Within r2SCAN+rVV10, the reaction Si-N + H2 → Si-H + H-N of one molecule with one Si-N bond in Si4O5N2 with an amorphous structure (attack at Si bearing 2 O and 2 N, one 1.74 Å bond chosen as representative, leaving N attached to 3 Si with its other bonds 115° and 126° from it) (remark: this method missed its lab check on reaction energies; a learned potential made the glass) is found to have a Gibbs free energy of reaction at 25 °C with each gas at 1 bar of 1.45 eV, a Gibbs free energy of reaction at 400 °C with each gas at 1 bar of 1.94 eV and a Gibbs free energy of reaction at 900 °C with each gas at 1 bar of 2.60 eV. The reaction Se-Se + H2O → Se-OH + H-Se of one molecule with one Se-Se bond in As2Se3 with an amorphous structure (reacting bond 2.36 Å long, chosen for a low transition-state energy, attacked atom Se bonded to 1 Se and 1 As, leaving atom Se bonded to 1 Se and 1 As, angle 99° to the bond) was studied in r2SCAN+rVV10 (remark: this method missed its lab check on reaction energies; a learned potential made the glass), where its Gibbs free energy of reaction at 25 °C with each gas at 1 bar equals 1.42 eV, its Gibbs free energy of reaction at 400 °C with each gas at 1 bar equals 1.96 eV and its Gibbs free energy of reaction at 900 °C with each gas at 1 bar equals 2.62 eV.